[r²SCAN+U] AgMnAuO4 [Imma]: elastic constant C44 = 23.1 GPa, elastic constant C55 = 47.2 GPa, elastic constant C66 = 10.5 GPa
[DFT-r2SCAN] ZrNb2Ge2 [P4/mbm]: number of 4d electrons per zirconium atom in filled states = 3.0, occupied Zr 4d band center relative to the Fermi level = -2.25 eV, number of 4d electrons per niobium atom in filled states = 4.4, occupied Nb 4d band center relative to the Fermi level = -2.50 eV, number of 4s electrons per germanium atom in filled states = 1.2, occupied Ge 4s band center relative to the Fermi level = -9.81 eV
[r²SCAN+U] K2UF6 [P-62m]: modulus of the U atomic spin moment with SO coupling = 1.61 Bohr magnetons
[DFT-r2SCAN] Ba2SmReO6 [Fm-3m]: average QTAIM atomic volume of Ba = 23.3 Å³, average QTAIM atomic volume of Sm = 14.5 Å³, average QTAIM atomic volume of Re = 10.0 Å³, average QTAIM atomic volume of O = 13.6 Å³
[DFT-HSE06] Ni5P6TeO24 [R3]: calculated band gap = 0.35 eV
[DFT-r2SCAN] LaHfNi4Al2 [P-6m2]: volume per atom = 16.2 A^3/atom
[DFT-r2SCAN] GdPtSb [F-43m]: B/G ratio = 2.15, speed of sound (longitudinal) = 3.96 km s⁻¹, v_t = 2.12 km s⁻¹, Debye velocity = 2.37 km s⁻¹, Debye temperature T_D = 243 K, minimum lattice thermal conductivity κ_min = 0.54 W m⁻¹ K⁻¹
[DFT-r2SCAN] MgHf2Ag [P4mm]: bandwidth of hyperbolic dispersion = 0.00 eV, mean ε2 over 800–2500 nm (interband only, no Drude term) = 31